DFT results

[RPBE on r²SCAN+rVV10 geometries] one Ag atom on free-standing monolayer 1H-MoS2 with two S vacancies, one in each face and as close as they can be, at 6% biaxial tension (remark: not checked against measurements; leaving the opening costs more): energy barrier for passing through the monolayer from the landing site = 1.64 eV